Simulation summary

| Crystal | System | Method | Remark | Result |
|---|---|---|---|---|
| β-Si₃N₄(0001) surface with 6.0 NH₂ and 6.0 NH groups per nm² | O atom (bonded to C and Al; accepting 2 H bonds from N) of intact adsorbed AlMe2(OiPr), surface concentration Γ = 0.67 nm⁻² | HSE06 ΔSCF on r2SCAN+rVV10 geometries | its lab check passed, but had no case like this | core-level O 1s binding energy (from the vacuum level of the adsorbate-free surface, calibrated to one measured line) 534.56 eV |
| clean (111) surface of iridium | O atom (bonded to H and O, and to Ir of the surface) of intact adsorbed H2O2, surface concentration Γ = 0.98 nm⁻² | RPBE ΔSCF on r2SCAN+rVV10 geometries | at best metastable, as a reacted form is lower | core-level O 1s binding energy (from the Fermi level, calibrated to one measured line) 533.07 eV |
| hydroxylated wurtzite ZnO(0001), with 5.6 bridging OH per nm² | surface O atom (bonded to H and Zn, and to In of the adsorbate; donating an H bond to O; 0.6 Å above the adsorbate-free surface's top heavy atom; one of 2 alike) beside reacted InMe3 (split into C2H6In (on O) and CH3 (on Zn)), coverage 0.92 per nm² | PBEsol ΔSCF on r2SCAN+rVV10 geometries | its lab check passed, but had no case like this; the slab has an unscreened polarization field; the slab's own field lowers the top's lines by roughly 0.2 eV against the substrate's; other products may be lower | core-level O 1s binding energy (from the vacuum level of the adsorbate-free surface, calibrated to one measured line) 534.32 eV; core-level O 1s binding-energy shift (relative to the substrate's own line) 0.79 eV |
| am-SiO₂ with a surface OH concentration of 4.1 per nm² | O atom (in O2S; bonded to S, and to Si of the surface; accepting an H bond from O) of reacted SO2 (inserted into a surface Si-O bond), surface concentration Γ = 0.69 nm⁻² | r2SCAN ΔSCF on r2SCAN+rVV10 geometries | its lab check passed, but had no case like this; one small patch, and a learned potential made the glass; the surface is metastable, as it has a lower form; other products may be lower | core-level O 1s binding energy (from the vacuum level of the adsorbate-free surface, calibrated to one measured line) 539.01 eV; core-level O 1s binding-energy shift (relative to the substrate's own line) 0.81 eV; initial-state part of the O 1s shift (relative to the substrate's own line) 1.16 eV; final-state (screening) part of the O 1s shift (relative to the substrate's own line) -0.35 eV |
| bare (-111) surface of monoclinic HfO₂ | surface O atom (bonded to 2 Hf, and to Si of the adsorbate; 0.1 Å above the adsorbate-free surface's top heavy atom) beside the adsorbed product of the step SiMe3(NMe2) → SiMe3* + NMe2*, surface concentration Γ = 0.76 nm⁻² | PBEsol ΔSCF on r2SCAN+rVV10 geometries | its lab check passed, but had no case like this; the product may have lower forms | core-level O 1s binding energy (from the vacuum level of the adsorbate-free surface, calibrated to one measured line) 536.23 eV; core-level O 1s binding-energy shift (relative to the substrate's own line) 0.58 eV |
| chlorinated rutile TiO2(110), with 2.6 terminal Cl and 2.6 bridging Cl per nm² | surface O atom (bonded to 3 Ti; 2.4 Å below the surface's top heavy atom; one of 12 alike) | HSE06 ΔSCF on r2SCAN+rVV10 geometries | its lab check passed, but had no case like this | core-level O 1s binding energy (from the vacuum level, calibrated to one measured line) 536.67 eV; core-level O 1s binding-energy shift (relative to the substrate's own line) 0.00 eV |
| hydroxyl-terminated α-Al₂O₃(0001) at a bridging OH coverage of 15.3 nm⁻² | surface O atom (bonded to H and Al, and to Sn of the adsorbate; donating 2 H bonds to O; 0.4 Å above the adsorbate-free surface's top heavy atom) beside intact adsorbed SnBr4, surface concentration Γ = 0.73 nm⁻² | HSE06 ΔSCF on r2SCAN+rVV10 geometries | its lab check passed, but had no case like this; a bond of the surface opens | core-level O 1s binding energy (from the vacuum level of the adsorbate-free surface, calibrated to one measured line) 536.36 eV; core-level O 1s binding-energy shift (relative to the substrate's own line) 2.20 eV |
| bare AlN(10-10) | O atom (bonded to C) of intact adsorbed CO, coverage 1.08 per nm² | HSE06 ΔSCF on r2SCAN+rVV10 geometries | its lab check passed, but had no case like this; less sure, as electrons probably drifted into a level that the hole pulls down | core-level O 1s binding energy (from the vacuum level of the adsorbate-free surface, calibrated to one measured line) 539.52 eV |
| bare amorphous InGaZnO₄ substrate | surface O atom (bonded to Ga, Zn and In, and to Ga of the adsorbate; 1.7 Å below the adsorbate-free surface's top heavy atom) beside intact adsorbed GaCl3, surface concentration Γ = 0.86 nm⁻² | r2SCAN ΔSCF on r2SCAN+rVV10 geometries | its lab check passed, but had no case like this; one small patch, and a learned potential made the glass; partly dissociated, with a bond stretched by over 18% | core-level O 1s binding energy (from the vacuum level of the adsorbate-free surface, calibrated to one measured line) 536.73 eV; core-level O 1s binding-energy shift (relative to the substrate's own line) 0.69 eV; initial-state part of the O 1s shift (relative to the substrate's own line) 0.70 eV; final-state (screening) part of the O 1s shift (relative to the substrate's own line) -0.01 eV |
| 0.25 ML O(hcp)/Ru(0001)-(2×2) | surface O atom (bonded to 3 Ru, and to Sn of the adsorbate; level with the adsorbate-free surface's top heavy atom) beside reacted SnCl4 (split into Cl3Sn (on O and Ru) and Cl (on Ru)), surface concentration Γ = 0.99 nm⁻² | r2SCAN ΔSCF on r2SCAN+rVV10 geometries | its lab check passed, but had no case like this; other products may be lower | core-level O 1s binding energy (from the Fermi level, calibrated to one measured line) 530.86 eV |
| bare MgO(100) | surface O atom (bonded to H and 5 Mg; donating an H bond to S; 0.1 Å above the adsorbate-free surface's top heavy atom) beside reacted H2S (split into SH (on Mg) and H (on O)), coverage 0.71 per nm² | r2SCAN ΔSCF on r2SCAN+rVV10 geometries | its lab check passed, but had no case like this; other products may be lower | core-level O 1s binding energy (from the vacuum level of the adsorbate-free surface, calibrated to one measured line) 535.64 eV; core-level O 1s binding-energy shift (relative to the substrate's own line) 1.77 eV; initial-state part of the O 1s shift (relative to the substrate's own line) 1.58 eV; final-state (screening) part of the O 1s shift (relative to the substrate's own line) 0.19 eV |
| clean h-La₂O₃(0001) surface | surface O atom (bonded to 2 La, and to Hf of the adsorbate; 1.1 Å above the adsorbate-free surface's top heavy atom) beside the adsorbed product of the step Hf(NMe2)4 → Hf(NMe2)3* + NMe2*, surface concentration Γ = 0.83 nm⁻² | r2SCAN ΔSCF on r2SCAN+rVV10 geometries | its lab check passed, but had no case like this; the product may have lower forms; a little less sure, as it converged slowly | core-level O 1s binding energy (from the vacuum level of the adsorbate-free surface, calibrated to one measured line) 533.32 eV |
| amorphous HfO2 between TiN(001) electrodes | added O atom (bonded to 1 Ti at 1.89 Å and 2 Hf at 2.00 to 2.05 Å; 1.7 Å into the amorphous HfO2 from the electrode's outer plane) at interstitial O (1.7 Å into the amorphous HfO2 from the electrode's outer plane) in a stack | r2SCAN ΔSCF | atoms' shifts narrowly missed their lab check; one small model of the interface; the stack has a lower, rebuilt form; includes a wider rearrangement of the stack; atoms move off their sites; the oxide's binding energies are probably too high | core-level O 1s binding energy (from the Fermi level, calibrated to one measured line) 530.47 eV |
| bare (-111) surface of monoclinic ZrO₂ | surface O atom (bonded to 3 Zr, and to Hf of the adsorbate; 0.4 Å below the adsorbate-free surface's top heavy atom) beside intact adsorbed Hf(NMe2)4, surface concentration Γ = 0.75 nm⁻² | r2SCAN ΔSCF on r2SCAN+rVV10 geometries | its lab check passed, but had no case like this | core-level O 1s binding energy (from the vacuum level of the adsorbate-free surface, calibrated to one measured line) 535.01 eV; core-level O 1s binding-energy shift (relative to the substrate's own line) -0.14 eV; initial-state part of the O 1s shift (relative to the substrate's own line) -0.09 eV; final-state (screening) part of the O 1s shift (relative to the substrate's own line) -0.05 eV |
| adsorbate-free CoSi₂(111) cut to expose an intact Si-Co-Si sandwich layer | O atom (bonded to C, and to Si of the surface; accepting an H bond from O) of intact adsorbed acetylacetone (enol), surface concentration Γ = 0.91 nm⁻² | RPBE ΔSCF on r2SCAN+rVV10 geometries | its lab check passed, but had no case like this | core-level O 1s binding energy (from the Fermi level, calibrated to one measured line) 531.22 eV |
| Mo(110), with half a layer of O in threefold hollows (2×1) | O atom (bonded to H and C; donating an H bond to O) of intact adsorbed HCOOH, coverage 0.89 per nm² | r2SCAN ΔSCF on r2SCAN+rVV10 geometries | at best metastable, as a reacted form is lower | core-level O 1s binding energy (from the Fermi level, calibrated to one measured line) 533.29 eV |
| clean (111) surface of rhodium | O atom (in CO; bonded to C; one of 2 alike) of reacted W(CO)6 (split into C4O4W (on Rh) and 2 × CO (on Rh)), surface concentration Γ = 1.01 nm⁻² | PBEsol ΔSCF on r2SCAN+rVV10 geometries | its lab check passed, but had no case like this; other products may be lower | core-level O 1s binding energy (from the Fermi level, calibrated to one measured line) 530.42 eV |
| unpassivated silicon (100) in the p(2×2) tilted-dimer structure | O atom (bonded to H and C) of intact adsorbed CF3COOH, surface concentration Γ = 0.85 nm⁻² | HSE06 ΔSCF on r2SCAN+rVV10 geometries | at best metastable, as a reacted form is lower | core-level O 1s binding energy (from the vacuum level of the adsorbate-free surface, calibrated to one measured line) 538.00 eV |
| GaN with SiO₂ films on its polar faces | mean line of the regular O atoms inside the amorphous SiO2 in a stack | r2SCAN ΔSCF on HSE06 geometries | one small model of the interface | core-level O 1s binding energy (from the valence band maximum of GaN, calibrated to one measured line) 530.25 eV |
| o-phase Hf₀.₅Zr₀.₅O₂(100) on an amorphous Al₂O₃ layer | mean line of the regular O atoms inside the amorphous Al2O3 in a stack | PBEsol ΔSCF on HSE06 geometries | one small model of the interface; the alloy is an ordered stand-in; includes this model's interface dipole | core-level O 1s binding energy (from the valence band maximum of orthorhombic Hf0.5Zr0.5O2, calibrated to one measured line) 529.28 eV |
| fluorinated β-Ga2O3(010), with 2.9 terminal F and 8.7 bridging F per nm² | surface O atom (bonded to 4 Ga; 2.9 Å below the surface's top heavy atom; one of 4 alike) | PBEsol ΔSCF on r2SCAN+rVV10 geometries | its lab check passed, but had no case like this; the surface is metastable, as it has a lower form | core-level O 1s binding energy (from the vacuum level, calibrated to one measured line) 538.21 eV; core-level O 1s binding-energy shift (relative to the substrate's own line) 0.31 eV |